compound, space group, system, method, remark, result, measured
hexagonal Rh₂Cr, P6₃/mmc, "(0001) slab, film thickness 19.1 Å", DFT-LDA, -, work function φ 4.92 eV, -
monoclinic AlAg₂, P2₁/m, "(010) slab, film thickness 10.4 Å", r2SCAN meta-GGA, doubtful, D(E) averaged from about 0.2 eV below to about 0.2 eV above EF 0.262 states/eV per atom, -
tetragonal tantalum tetratelluride, P4/mcc, "vanadium-for-Ta substitution, 1 of 8 replaced", PBEsol+DMFT, -, largest persistent d-electron local moment in the paramagnet 1.704 μB; largest instantaneous d-shell moment m_inst 2.348 μB, -
CaZrFe4Si4, P4/mmm, "Ge substituting for Si (5-fold site), 1 in 16", HSE06 hybrid DFT, doubtful, net magnetic moment of the simulation cell (spin only) 17.76 μB, -
rhombohedral Cr₂Nb₂HfN₅, R3m, "Fe-for-Cr substitution (site 1 of 2), 1 of 8 replaced", PET-OMat-S (machine-learned potential), -, substitution energy 1.27 eV, -
tetragonal Ni₆GeTe₂, I4mm, "P-for-Te substitution (8-fold site), 1 of 8 replaced", EV93, -, D(E) averaged from about 0.4 eV below to about 0.4 eV above EF 0.622 states/eV per atom, -
tetragonal Sn₆Ru₄Ca, I-42m, "(001) slab, film thickness 9.8 Å", r2SCAN+SOC, -, work function φ 4.69 eV, -
monoclinic Pd₇V₅, C2/m, "(100) slab, film thickness 12.2 Å", DFT (PBEsol), -, D(E) averaged from about 0.2 eV below to about 0.2 eV above EF 1.180 states/eV per atom, -
triclinic Ga₂MgSeSTe₂, P1, -, TASK, doubtful, electron band mass 0.60 m0, -
monoclinic Zr₅YN₆, C2/m, "neutral interstitial H atom, 36-atom supercell, referenced to the pure elements", MACE-MPA-0 (machine-learned potential), -, formation energy 0.75 eV, -
monoclinic Nb₂Ta₂Ti, C2/m, "(110) slab, film thickness 13.0 Å", r2SCAN+SOC, -, D(E) averaged from about 0.2 eV below to about 0.2 eV above EF 1.396 states/eV per atom, -
orthorhombic VCoO₄, Cmcm, "(110) slab, film thickness 13.5 Å", HSE06 hybrid DFT, -, computed energy gap 1.92 eV, -
tetragonal aluminum nitride, P4₂/mnm, "(110) slab, film thickness 5.6 Å", DFT (PBEsol), -, electron affinity 4.31 eV, "AlN (phase not stated): electron affinity 1.9 eV (clean surface, approximate)"
tetragonal AlCo₈, I4/mmm, "(001) slab, film thickness 3.5 Å", DFT (PBEsol), doubtful, spin polarization near the Fermi level -72.82 %, -
Al7P4Sb2As, P1, -, vdW-DF2, doubtful, electron band mass 0.37 m0, -
MnTaTi, -, "slab model of the (110) surface, ~11 Å thick", DFT-LDA, -, work function φ 4.67 eV, -